First-principles data

B2NP (P-6m2); DFT (LDA); bulk modulus: 97 GPa